Calculated properties

W2Mn4Si5 in Ibam / r2SCAN / net moment 0.0 μB/atom
Sr2C13O2 in P321 / optB88-vdW / calculated band gap 0.0 eV
Li2Ir2B in P4/mbm / r2SCAN / volume 13 Å³/atom
zircon-type GdAsO4 / r2SCAN / shear modulus 54 GPa / Young's modulus 142 GPa
Cu5Au3Te(010) surface in Cmcm / the study of adsorption in HSE06+D4 (starting from r²SCAN's structures) / adsorption energy of H by HSE06+D4 0.23 eV / adsorption energy of CO by HSE06+D4 -0.12 eV / adsorption energy of H less that of CO by HSE06+D4 0.35 eV
Os2TiSi in Fm-3m / r2SCAN / shear modulus 156 GPa / Young's modulus 400 GPa
Sc2TeSe2 in Imm2 / r²SCAN+rVV10 / energy of formation -1.7 eV/atom
Sm2HfN3(131) surface in C2/m / r2SCAN (remark: on (131), N next to Sm, H to N and Sm) / barrier to splitting adsorbed NH3 in r2SCAN 0.43 eV / transition-state energy for splitting NH3 in r2SCAN -0.31 eV
NaNbO3 in P2_12_12_1, sodium-site vacancy / r²SCAN, against HSE06's band edges / defect's donor level, below the conduction-band bottom 2.69 eV / defect's acceptor level, above the valence-band top 1.00 eV / defect's deepest level, from the nearer band edge 1.00 eV
Ag2ZnSnTe2S2(012) surface in Fmm2 / r²SCAN+rVV10 / surface energy 0.4 J/m2
SrNiBN in P4/nmm / r2SCAN / shear modulus 63 GPa / Young's modulus 160 GPa
Ag15ZnSiP15N32 in I-4 / PBEsol / volume 11 Å³/atom